DFT results

[PBEsol] TaSnSe2 (P-6m2), point defect Sb_Sn, 1 out of 9 (remark: doubtful): energy of substitution = 0.3 eV
[r2SCAN] InGaAl2P4 (I-4), point defect Cd_Al (site 2 of 2), 1 out of 10: energy of substitution = 2.1 eV
[PET-OMat-S (machine-learned potential)] ordered W0.5Mo0.5Te2, point defect Ta_W in a sheet, 1 out of 6: energy of substitution = -0.9 eV
[PET-OMat-S (machine-learned potential)] α′-Ag3In (Pm-3m), point defect Ru_Ag, 1 out of 24: energy of substitution = 1.0 eV
[HSE06] Mg2SiO4 (I41/amd), point defect As_Mg, 1 out of 8: energy of substitution = 7.7 eV
[HSE06] La2AuCu4Si3 (C222), point defect Ga_Si (5-fold site), 1 out of 9 (remark: doubtful: it includes the strain energy of another functional's geometry): energy of substitution = 0.3 eV
[MACE-MPA-0 (machine-learned potential)] Sc4Au3Sn (R-3m), point defect Zn_Sn, 1 out of 4: energy of substitution = 0.2 eV
[r2SCAN+D3(BJ)] bridgmanite (MgSiO3) (Pnma), point defect Pt_Mg, 1 out of 8: energy of substitution = 9.5 eV